DFT results

Pt₇Ga₂Sn (I4/mmm), (100) surface, 4.0 Å film; mBEEF (remark: doubtful: it includes the strain energy of another functional's geometry); surface energy per unit area 1.63 J/m2
MoIr₃O₈ (R3̄), F substituting for O (next to 3 Ir), 1 in 16; GGA-PBEsol; density of states within about 0.4 eV of the Fermi energy 0.397 states/eV per atom
Al₃P₂As (Cmc2₁), Sn substituting for Al (site 2 of 3), 1 in 36; GGA-PBEsol; substitutional energy 1.86 eV
SnGe₂SiTe₄S₄ (P2); MACE-MPA-0+D3(BJ) (machine-learned potential); mean atomic volume 28.4 Å³ per atom
TaW₄MoN₆ (P6̄m2), neutral N vacancy (next to 3 Mo and 3 W), 48-atom cell, from the pure elements; r2SCAN+SOC; ΔEf 0.08 eV
GaSeF (Pnnm); rev-vdW-DF2; harmonic average of the effective mass of holes over crystal directions 0.785 m_e
Sc4Zr5 (I4/mmm), (110) surface, 20.2 Å film; GGA-PBEsol; work function 3.32 eV
TiSnPt2Se8 (P3m1), neutral Ti-on-Pt antisite (site 1 of 2), 36-atom cell, from the pure elements; optB88-vdW (remark: doubtful: it includes the strain energy of another functional's geometry); ΔEf -1.94 eV
CaTl₂Br₄ (C2/m), (100) surface, 12.2 Å film; GGA-PBEsol; surface energy per unit area 0.08 J/m2
InGa₄AsSb₄ (Imm2), (100) surface, 4.3 Å film; BEEF-vdW; CBM depth below vacuum 4.01 eV
MgCd₃Se₂Te₂ (Cm); PET-OMat-S (machine-learned potential); Debye characteristic temperature from elastic data 178.5 K
W2AlGe3 (Amm2); r²SCAN; mean atomic volume 15.0 Å³ per atom